We ran WC on AlB2N3 (space group P3m1) and found that its density of states within about 0.4 eV of the Fermi level is 0.195 states/eV per atom.
We ran RPBE on PtNi₄Si₃ (space group R3, No. 146) (on the lattice of Ni4GeSi3) and found that its density of states within about 0.2 eV of the Fermi level is 0.487 states/eV per atom.
When Zr₂InTlO₆ (space group Amm2, No. 38) is calculated with MACE-MPA-0 (machine-learned potential), the energy of formation is -2.4 eV per atom.
When OsCa₂O₄ (space group Cmce, No. 64) is calculated with DFT-r2SCAN, the volume is 13 Å³ per atom.
We ran PET-OMat-S (machine-learned potential) on HfCuNaSe₃ (space group Pnma, No. 62) (+3.6% uniaxial strain along [001]) and found that its energy relative to the unstrained cell is 6.739 meV/atom and its uniaxial stress, positive in tension is 2.638 GPa.
When Ti₂CaBaO₆ (space group Fm3̄m, No. 225) (+3% biaxial strain in the (110) plane) is calculated with HSEsol, the theoretical band gap is 3.0 eV.
When Na6S5O (space group P31m) is calculated with RPBE, the theoretical band gap is 1.0 eV.
When SnTiBa₂O₆ (space group P4/mmm, No. 123) (at 2.5 GPa) is calculated with rigid-ion Morse (force field), the volume is 13 Å³ per atom.